First-principles data

| Formula | Space group | Theory | Result |
|---|---|---|---|
| La4BiSbTe2 | P2/m | r2SCAN+rVV10 | absorption of a small sphere in water (400 to 700 nm) 11 μm²/μm³; absorption of a small sphere in water (700 to 1350 nm) 14 μm²/μm³ |
| K5Nb(CN)8 | I-4 | r2SCAN | electrons per atom (filled shells, K 3p) 6.0; band centre from the valence band top (filled shells, K 3p) -13.99 eV; electrons per atom (filled shells, Nb 4d) 4.1; band centre from the valence band top (filled shells, Nb 4d) -3.99 eV; electrons per atom (filled shells, C 2p) 2.5; band centre from the valence band top (filled shells, C 2p) -5.06 eV |
| HfNiCuZn | F-43m | r2SCAN | interband ε2 (0.5 eV) 73; interband ε2 (0.75 eV) 65; interband ε2 (1 eV) 34; interband ε2 (1.25 eV) 19; interband ε2 (1.5 eV) 13; interband ε2 (2 eV) 15 |
| HfZr2Sn2 | P4/mbm, No. 127 | r2SCAN | states at the Fermi level 0.70 per eV per atom |